Zn2Ga3AlO8 (R-3m) (+1.5% biaxial strain in the (0001) plane) was studied in PBE0@PBE, where its calculated energy gap equals 5.20 eV. RbCoNb2O7 (P2/c, No. 13) was studied in PBE+U, where its formation energy per atom equals -2.50 eV atom⁻¹. Within PBE0@PBE, ordered Sn0.5Ge0.5N (Ima2, No. 46) (-1.5% (001) biaxial strain) is found to have a calculated energy gap of 1.78 eV. Within PBEsol, ordered BaTi0.5Zr0.5O3 (Fm-3m, No. 225) is found to have a formation energy per atom of -3.31 eV atom⁻¹. Cs2LiSbBr6 (Amm2, No. 38) (+0.75% shear, axes [001] and [100]) was studied in PBE, where its average nearest-neighbor distance ⟨dNN⟩ equals 2.924 Å, its minimum distance from Li to its nearest neighbors equals 2.788 Å and its longest center-to-vertex distance in the Li coordination polyhedron equals 3.222 Å. Within LDA, PbSnSe3 (R3m, No. 160) is found to have a near-Fermi-level density of states (DOS, window half-width ≈ 0.2 eV) of 0.289 states/eV per atom, a Hill shear modulus of 13.68 GPa, a VRH Young's modulus of 37.18 GPa, a C11 of 86.02 GPa, a C12 of 40.26 GPa and a C13 of 34.53 GPa. Ti2ZnSn (Pmmm, No. 47) (P = 1.5 GPa) was studied in r²SCAN+rVV10, where its atomic volume equals 16.7 Å^3/atom. GeZr2TiO8 (Pmm2, No. 25) (at the lattice parameters of HfZr2TiO8) was studied in AM05, where its calculated Eg^dir equals 1.713 eV. Within PBEsol, Cu3TaAs2I2 (Cmm2, No. 35) (remark: doubtful) is found to have a me* of 1.30 m0. Cr2HF (P-4m2, No. 115) was studied in MACE-MPA-0 (machine-learned potential) (remark: not the ground state; doubtful: it relaxed to a cell whose proportions differ from the given one's by over 8%), where its atomic volume equals 17.7 Å^3/atom. Within PBE, SiWO5 (Pm, No. 6) (remark: doubtful) is found to have a hole effective mass (harmonic mean over directions) of 3.415 m0. A 2D sheet of GeBiSbTe4 (uniaxial ΔL/L0 = -1% along the in-plane direction orthogonal to a shortest lattice vector) was studied in PBEsol (remark: doubtful), where its E_vac − E_CBM equals 4.90 eV. Within SevenNet-l3i5 (machine-learned potential), PbWO5 (Pmm2, No. 25) (P = 8 GPa) is found to have an atomic volume of 14.4 Å^3/atom. rock-salt columbium carbide was studied in SevenNet-l3i5 (machine-learned potential) (remark: without LO-TO splitting), where its highest phonon wavenumber at q = 0 (without LO–TO splitting) equals 457 1/cm. Experiment gives it a zone-centre TO phonon of 17 THz (zone-centre optical mode, TO and LO not distinguished). Within r2SCAN, BeSc2P2S (P-6m2, No. 187) is found to have a frequency of the lowest Γ-point optical mode (negative values denote imaginary frequencies) of 39.22 1/cm. Within r2SCAN, Na6PBi (P-6m2, No. 187) (+2.25% (0001) biaxial strain) is found to have an atomic volume of 27.8 Å^3/atom. ordered Si0.5Ge0.25Sn0.25 (P-4m2, No. 115) (-1% (001) biaxial strain) was studied in LDA (remark: doubtful: the gap is so narrow that the bands may be crossed or inverted), where its calculated Eg^dir equals 0.213 eV. NaCu3S2 (C2/m, No. 12) was studied in PBEsol (remark: doubtful), where its c-axis length equals 8.034 Å. Within PBE, CdSiO3 (C2/m) is found to have a minimum distance from Cd to its nearest neighbors of 2.201 Å and a longest center-to-vertex distance in the Cd coordination polyhedron of 2.657 Å. Within PBE, Sc2Zn2CP2 (P-6m2, No. 187) (-2.4% (0001) biaxial strain) is found to have a calculated energy gap of 0.00 eV. Within EAM (force field), FePtNi (P3m1, No. 156) (-1% (0001) biaxial strain) is found to have a strain energy per atom of 2.575 meV atom⁻¹ and a mean in-plane stress (negative in compression) of -3.471 GPa. Within MACE-MPA-0 (machine-learned potential), InNbS4 (I-4, No. 82) is found to have a formation energy per atom of -0.63 eV atom⁻¹. zirconium(III) nitride (P6_3/mmc, No. 194) was studied in PBE, where its cell length a equals 3.193 Å, its c-axis length equals 5.493 Å, its volumetric mass density equals 7.207 g/cm3 and its average nearest-neighbor distance ⟨dNN⟩ equals 2.299 Å. Measurements on ZrN (cubic, Fm-3m) find a density of 7.32 g/cm³ (293 K). Within PBEsol+D3(BJ), alpha-SnCN2H5I3 (Amm2, No. 38) (uniaxial [010] strain of +3%) is found to have a hole effective mass (harmonic mean over directions) of 0.098 m0.